First-principles data

r2SCAN meta-GGA predicts that interstitial palladium (Pdᵢ) in bixbyite In₂O₃ in Ia3̄ has a shortest Pd–O bond length, q = +4 of 2.05 Å, a shortest Pd–O bond length, q = +3 of 2.06 Å, a shortest Pd–O bond length, q = +2 of 2.22 Å, a shortest Pd–O bond length, q = +1 of 2.22 Å and a shortest Pd–O bond length, q = 0 of 2.04 Å.
HSE06 hybrid DFT gives Pd on Mg's site in MgO in Fm-3m a shortest Pd–O bond length, q = -1 of 2.23 Å, a Pd off-site displacement, q = -1 of 0.00 Å, a shortest Pd–O bond length, q = -2 of 2.22 Å and a Pd off-site displacement, q = -2 of 0.28 Å.
r2SCAN meta-GGA predicts that palladium incorporated on the silicon sublattice (Pd_Si) in alpha-quartz SiO₂ has a shortest Pd–O bond length, q = +2 of 1.84 Å, a Pd off-site displacement, q = +2 of 0.13 Å, a shortest Pd–O bond length, q = 0 of 1.89 Å, a Pd off-site displacement, q = 0 of 0.25 Å, a shortest Pd–O bond length, q = -1 of 1.94 Å and a Pd off-site displacement, q = -1 of 0.58 Å.
HSE06 hybrid DFT predicts that interstitial palladium (Pdᵢ) in orthorhombic PbZrO₃ (remark: this charge state isn't settled) has a shortest Pd–O bond length, q = +4 of 2.01 Å, a shortest Pd–O bond length, q = +3 of 2.01 Å, a shortest Pd–O bond length, q = +2 of 2.02 Å, a shortest Pd–O bond length, q = +1 of 2.12 Å, a shortest Pd–O bond length, q = 0 of 2.09 Å and a shortest Pd–O bond length, q = -2 of 2.30 Å.